First-principles data

According to GGA-PBEsol, ZnTiO₃ in Cmc2₁ has a static dielectric constant of 118.5. In the lab, ZnTiO3 (ilmenite, R-3) shows a static permittivity of 19 (ceramic, microwave, 10 GHz).
At the GGA-PBEsol level, BeZn₄SSe₄ in R3m shows a static dielectric constant of 9.6.
At the GGA-PBEsol level, MgZn₃SSe₃ in Pmm2 shows a static dielectric constant of 9.3.
According to GGA-PBEsol, CsRb2At3 in P-3m1 (+0.5% biaxial strain in the (0001) plane) has a static dielectric constant of 5.6.
At the PBEsol+U level, ScAuO₂ in P6₃/mmc shows a static dielectric constant of 15.1.
According to GGA-PBEsol, YGa4AlN6 in P3m1 has a static dielectric constant of 11.7.
At the GGA-PBEsol level, Ca3BBiO3 in P63/mmc shows a static dielectric constant of 14.5.
According to DFT-LDA, GaAsO₃ in R3m has a static dielectric constant of 9.9.
According to GGA-PBEsol, Sr₅CdO₆ in C2/m has a static dielectric constant of 24.3.
At the GGA-PBEsol level, CsInS2 in I-4m2 shows a static dielectric constant of 10.2.
According to GGA-PBEsol, CsPdO₆I in P312 has a static dielectric constant of 8.1.
According to r²SCAN, MgZn3S4 in P-43m (on the lattice of Zn3CdS4) has a static dielectric constant of 8.3.